Computed values

When the band of the Hf-O stretch of OH bonded to Hf (mixed with the torsion of OH bonded to Hf; one mode per cell) at the reacting site before the step OH* + aniline → NHPh* + H2O on hydroxylated monoclinic HfO<sub>2</sub>(-111) with terminal and bridging OH densities of 2.3 and 2.3 nm⁻² respectively (1.3 nm² per periodic cell) is calculated with rev-vdW-DF2, the mean bond distance of the stretching bonds is 2.050 Å. We ran r2SCAN+rVV10 + SOC on an adatom of K on free-standing monolayer h-BN (remark: the conduction band edge is a weakly bound state; such values missed their lab check) and found that its (0/+1) defect level below the bottom of the conduction band is 2.39 eV. When the reaction Rh(acac)(CO)2* → Rh(acac)(CO)* + CO* on Rh(111) precovered with 23.5 B per nm² (1.57 nm² cell, acac: acetylacetonate) is calculated with harmonic transition-state theory on RPBE//rev-vdW-DF2 (remark: the surface itself rearranges; the layer has a lower arrangement that the search missed; the search may have missed a lower arrangement of the layer; only an estimate, as no saddle converged; may be too fast, as any rise to the separated fragments isn't counted), the log10(k<sub>1</sub>/s⁻¹), forward step, T = 200 °C is 4.3, the log10(k<sub>1</sub>/s⁻¹), forward step, T = 300 °C is 5.9 and the log10(k<sub>1</sub>/s⁻¹), forward step, T = 400 °C is 7.1. We ran r2SCAN+rVV10 on polar orthorhombic (Pca21) HfO2 with Al on 12.5% of the cation sites and compensating vacancies on 3.12% of the O sites ((001) film at -2% biaxial strain, one quasi-random Hf28Al4O62 cell) (remark: not checked against measurements; a more distorted form of the stress-free polar phase is lower) and found that its a is 5.143 Å, its unit-cell edge b is 4.874 Å and its lattice constant c is 5.082 Å. When HCOOH on bare CoSi<sub>2</sub>(111) terminated by a Si-Co-Si trilayer (molecularly adsorbed at 0.91 per nm²) is calculated with rev-vdW-DF2 (remark: not checked against measurements; at best metastable, as a reacted form is lower in r2SCAN+rVV10), the E<sub>ad</sub> (negative values indicate attraction to the surface) is -0.66 eV. We ran r2SCAN on HSE06 geometries on the F<sub>O</sub>-H<sub>i</sub> associate in monoclinic zirconia (charge +1, spin 1/2, on the O site with 3 Zr at a mean 2.09 Å, about C1 symmetry, nucleus: Zr with 7 O at 2.05 to 2.25 Å, 3.34 Å from the atom with the most spin) (remark: hardly checked against measurements for such a metal; this charge is never the stable one; much of the isotropic part may be the PAW potential's error; the isotropic part is numerically unsure by about 3 MHz; the orbital term is left out, and may be large; the isotropic part lacks core polarization; in a test radical the isotropic part was over 25% off the all-electron value) and found that its ⁹¹Zr isotropic hyperfine coupling constant is -5.65 MHz. We ran r2SCAN on vacant O site near the junction of HfO<sub>2</sub> with the (001) surface of Si (HfO<sub>2</sub> on the top face of Si(001), site bonded to 4 Hf in the amorphous HfO<sub>2</sub>, 3.8 Å from interface 1) (remark: one site in one model; not converged with the cell's size; a lower structure may be missing; the same calculation in HSE06 missed its lab check) and found that its spacing of the (q/q−1) and (q+1/q) charge transition levels, U_eff = ε(q/q−1) − ε(q+1/q), at q = +1 is -0.15 eV. We ran r2SCAN+rVV10 on a Br atom (in Br3Hf; bonded to Hf, and to Si of the surface) of reacted HfBr4 (split into Br3Hf (on O and Si) and Br (on Si)) on surface of dried amorphous SiO<sub>2</sub>, with exposed Si atoms under strain and 1.4 free OH per square nanometre (adsorbed at a surface density of 0.69 × 10¹⁴ per cm²) (remark: one small patch, and a learned potential made the glass; the surface is metastable, as it has a lower form; other products may be lower) and found that its bonded Br–Hf distance is 3.07 Å, its bond length between adsorbate Br and surface Si is 2.25 Å and its z − z(top heavy atom of the adsorbate-free surface) is 0.6 Å. When the gas-phase ion-pair formation e⁻ + RuF2 → RuF⁺ + F⁻ + e⁻ is calculated with ωB97M-V//ωB97X-D3(BJ) (remark: not checked against measurements), the thermochemical threshold at 0 K is 10.02 eV. We ran r2SCAN+rVV10 on adsorbed Si<sub>2</sub>H<sub>6</sub> on clean RuAl(110) (coverage 1.00 per nm², reacted: split into 2 × SiH (on Ru) and 4 × H (on Ru), 4 Si-H and 1 Si-Si bonds opened) and found that its shortest Si-Ru bond length between adsorbate and surface is 2.27 Å and its shortest H-Ru bond length between adsorbate and surface is 1.76 Å. We ran r2SCAN ΔSCF on r2SCAN+rVV10 geometries on a C atom (bonded to 3 H and N; one of 4 alike) of intact adsorbed SiMe2(NMe2)2 on bare W(110) (coverage 0.88 per nm²) (remark: its lab check passed, but had no case like this; at best metastable, as a reacted form is lower) and found that its C 1s core-electron binding energy (CEBE) from E<sub>F</sub> on a scale anchored to one measured line is 285.96 eV. We ran ωB97M-V/SMD//B3LYP-D4 with 12 explicit outer waters on [GaF(H<sub>2</sub>O)<sub>5</sub>]2+ in water (octahedral, S = 0) and found that its total IAO charge on the outer water molecules is 0.77 e. When Ag replacing Ti at the (011) twin boundary in C54-phase TiSi<sub>2</sub> (most stable site, one solute atom per 1.13 nm², with a the shortest axis and c the longest) is calculated with r2SCAN, the shortest Ag–Si interatomic distance involving the solute is 2.74 Å, the shortest Ag–Ti interatomic distance involving the solute is 3.08 Å, the q<sub>Bader</sub> of the Ag solute is -0.16 e and the Voronoi volume V<sub>V</sub> of solute Ag is 16.7 Å³. We ran HSE06 on Os<sub>Si</sub> in beta-silicon nitride (net magnetization 1 μB (q = -1), 0 μB (q = -2), metastable geometry for q = -1) (remark: one charge is never the lowest (negative U); the spin is unsure; such barriers missed their lab check, and real ones can be far lower) and found that its ΔE<sub>b</sub> for h⁺ capture (Marcus), initial charge state -2 is 0.47 eV. When As<sub>i</sub> in bixbyite yttrium oxide is calculated with DD-RSH-CAM, the d<sub>NN</sub>(As–O) at q = +5 is 1.83 Å, the d<sub>NN</sub>(As–O) at q = +3 is 1.76 Å, the d<sub>NN</sub>(As–O) at q = +1 is 2.08 Å, the d<sub>NN</sub>(As–O) at q = -1 is 1.91 Å and the d<sub>NN</sub>(As–Y) at q = -3 is 2.52 Å. We ran r2SCAN+rVV10 on nitrogen atom replacing selenium in a free-standing InSe monolayer and found that its stable charge state at midgap Fermi level is 0.00 e. We ran LDA on r2SCAN geometries on the coherent (111) twin boundary in silver (Ag) [Fm-3m] (remark: not checked against measurements) and found that its planar fault energy is 14.4 mJ/m². We ran ωB97M-V//r2SCAN+rVV10 on MoO2Cl2 adsorbed on a full inhibitor layer of butanethiol (bound by BuSH + OH* → C4H9S* + H2O; 4.1 per nm²), less one molecule per cell, on amorphous WO<sub>3</sub> with 4.1 OH/nm² (model of the native oxide on W) (in-plane cell area 1.46 nm²) (remark: not checked against measurements; includes a rearrangement of the surface; one patch of a glass that a learned potential made) and found that its molecular E<sub>ads</sub>, negative for exothermic adsorption is -0.89 eV. We ran scalar-relativistic Hartree-Fock on a single gas-phase pair of neutral Cd and Te atoms (zero of energy at infinitely separated atoms, lowest electronic state obtained) (remark: not checked against measurements) and found that its two-body interaction energy at 1.4 Å separation is 51.10 eV, its two-body interaction energy at 1.5 Å separation is 33.92 eV, its two-body interaction energy at 1.6 Å separation is 22.65 eV, its two-body interaction energy at 1.8 Å separation is 10.06 eV, its two-body interaction energy at 2 Å separation is 4.284 eV and its two-body interaction energy at 2.2 Å separation is 1.716 eV. We ran r2SCAN+rVV10 on an isolated Ru adatom on Ru-doped Ta(110) (25% substitution in the first layer) (remark: not checked against measurements; the added element's arrangement is assumed) and found that its E<sub>a</sub> for hopping along the fast-diffusion direction is 0.794 eV and its adatom–surface atom exchange barrier, E<sub>ex</sub> is 0.748 eV. We ran r2SCAN on a Zn atom (bonded to 5 O; to 4 O without the defect; 2.50 Å from the defect) at an O vacancy holding two H (charge +2; as one H on metal and a hydroxyl; the missing O was bonded to 4 Zn; nearest metals Zn at 2.0 Å, Zn at 2.3 Å, Zn at 2.3 Å, Zn at 2.3 Å and Zn at 3.5 Å) in amorphous In-Ga-Zn-O (In:Ga:Zn = 1:1:4) (remark: not checked against measurements; a learned potential made the glass; without the cell's charged background, about 0.2 eV higher per unit of positive charge; with the core hole its sign may differ) and found that its initial-state Zn 1s core-level binding energy shift relative to the Zn average in the defect-free film is -0.33 eV and its defect-induced initial-state shift in the Zn 1s binding energy of the same atom is -0.12 eV. When an inhibitor layer of butylphosphonic acid (bound by BuPO3H2 + H* → PC4H10O3* + H2) on Si(100) (2×1) reconstructed surface with every dimer atom capped by one H (in-plane cell area 1.18 nm²) is calculated with ωB97M-V//r2SCAN+rVV10 (remark: r2SCAN+rVV10 missed its lab check on layers' densities and losses; this layer may not form), the differential adsorption reaction energy per molecule, 0 → 0.8 molecules/nm² (negative = exothermic) is -1.27 eV, the differential adsorption reaction energy per molecule, 0.8 → 1.7 molecules/nm² (negative = exothermic) is -1.70 eV, the differential adsorption reaction energy per molecule, 1.7 → 2.5 molecules/nm² (negative = exothermic) is -1.64 eV, the differential adsorption reaction energy per molecule, 2.5 → 3.4 molecules/nm² (negative = exothermic) is -1.54 eV, the differential adsorption reaction energy per molecule, 3.4 → 4.2 molecules/nm² (negative = exothermic) is -1.90 eV and the differential adsorption reaction energy per molecule, 4.2 → 5.1 molecules/nm² (negative = exothermic) is -1.26 eV. When the Si-terminated PtSi(011) surface with one Si atom at 3.1 Å depth replaced by S (c > a > b cell setting) is calculated with rev-vdW-DF2, the signed vertical distance of S above the clean slab's top atoms is -3.06 Å, the off-site displacement of S is 0.06 Å, the nearest-neighbor S–Pt distance is 2.48 Å, the nearest-neighbor S–Si distance is 2.96 Å, the AIM atomic charge q_S is -0.22 e and the maximal displacement magnitude among host atoms is 0.21 Å. When the aqueous oxidation of the Si-Si bond of Si(BH3⁻)(SiH3)(OH)-SiH3 (a cluster model of silicon with boron) by H2O2 (3 extra explicit waters, c(etchant) = 1 mol/L, oxidation in one step) is calculated with ωB97M-V/SMD//B3LYP-D4 (remark: this method missed its lab check), the Δ‡G at 25 °C (greatest increase from the reactants or any preceding local minimum) is 129.9 kJ/mol, the log10 of the pseudo-first-order Eyring rate constant per bond in s⁻¹ at 25 °C and 1 mol/L etchant is -10.0 and the log10 of the bimolecular Eyring rate constant per bond (L mol⁻¹ s⁻¹, 25 °C, dilute limit) is -10.0. When a C atom (bonded to N and 2 C) of gaseous aniline (molecule in vacuo) is calculated with HSE06 ΔSCF on r2SCAN+rVV10 geometries, the C 1s core ionization energy (vacuum-level reference, calibrated using one measured peak) is 291.41 eV and the C 1s core-level shift with respect to C bound to 4 H atoms in gaseous CH<sub>4</sub> is 0.57 eV. We ran PBEsol on rescaled r2SCAN geometries on an unsupported Ø 1.85 nm nanowire with [100] axial orientation, made of IrAl [Pm-3m] (wire stoichiometry Al<sub>30</sub>Ir<sub>30</sub>, 60 atoms in the 1D unit cell, temperature 300 K, axial current flow) (remark: not checked against measurements; the k-mesh may miscount a channel) and found that its G<sub>ball</sub> is 22.9 G₀, its ballistic conductance normalised to cross-sectional area is 0.661 ×10¹⁵ S/m², its ballistic conductance per unit area relative to bulk is 1.93 and its σ/σ<sub>bulk</sub> (same constant τ) is 1.62. When the C<sub>Al</sub>-Ca<sub>Al</sub> associate in α-alumina [R-3c] (charge -2, C1 symmetry, local vibrational mode: the highest of 2, mainly a stretch of O-C) is calculated with r2SCAN, the proportion of the vibrational mode's kinetic energy localised on the carbon of the defect is 0.59, the normalized kinetic energy distribution (KED) weight in the mode for a neighboring O atom 1.31 Å away from the defect's C is 0.36 and the vibration angle of the defect's C atom with respect to the c-axis is 50 degrees. We ran PBE0-D3(BJ)//ωB97X-D3(BJ) on the gas-phase dissociative electron attachment e⁻ + Ru(EtCp)(dmpd) → Ru(dmpd)⁻ + EtCp (dmpd: 2,4-dimethylpentadienyl) (remark: not checked against measurements) and found that its thermochemical threshold at 0 K is 4.69 eV. We ran r2SCAN on r2SCAN+rVV10 geometries on a surface Ni atom (bonded to 6 Al and 4 Ni, and to Ti of the adsorbate; 0.3 Å below the adsorbate-free surface's top heavy atom) beside intact adsorbed Ti(OMe)4 on clean NiAl(110) (adsorbed at a surface density of 1.08 × 10¹⁴ per cm²) and found that its Bader charge on Ni in the ground state is -2.13 e and its Ni Bader charge (core-hole state, incl. hole charge) is -1.49 e. When an N atom (bonded to 4 Ti at 1.95 to 2.12 Å; 2.2 Å from the defect's centre; in the electrode's outer plane) at a Ti vacancy (in the electrode's outer plane) in a stack of monoclinic HfO2(010) between TiN(001) electrodes is calculated with LAK ΔSCF on r2SCAN geometries (remark: atoms' shifts narrowly missed their lab check; one small model of the interface; the stack has a lower, rebuilt form), the BE(N 1s) from the Fermi level after calibration against a single measured line is 395.93 eV and the E<sub>B</sub>(N 1s) − mean E<sub>B</sub>(N 1s, defect-free electrode interior) is -1.04 eV. We ran TASK on a vacant O site with nitrogen introduced, located close to where amorphous Al<sub>2</sub>O<sub>3</sub> meets the (001) face of bixbyite In<sub>2</sub>O<sub>3</sub> (distance from interface 1 into the amorphous Al<sub>2</sub>O<sub>3</sub>: 5.2 Å) (remark: one site in one model; includes a wider rearrangement of the stack; the same calculation in HSE06 missed its lab check) and found that its ε(+3/+2) − E<sub>VBM</sub> of bixbyite In<sub>2</sub>O<sub>3</sub> is 1.74 eV, its ε(+2/0) − E<sub>VBM</sub> of bixbyite In<sub>2</sub>O<sub>3</sub> is 1.69 eV and its ε(+2/-1) − E<sub>VBM</sub> of bixbyite In<sub>2</sub>O<sub>3</sub> is 1.72 eV. We ran r2SCAN + T-matrix and Boltzmann transport on Si<sub>As</sub> in aluminum arsenide (AlAs) (charge -1, defect conc. 1E20 cm-3, w/o free-carrier scattering) (remark: this method missed its lab check on dopants that give free carriers; the defect's scattering is probably a little low) and found that its relative lowering of the 300 K lattice thermal conductivity is 36 % and its excess thermal resistivity at room temperature is 5.5 m K/kW.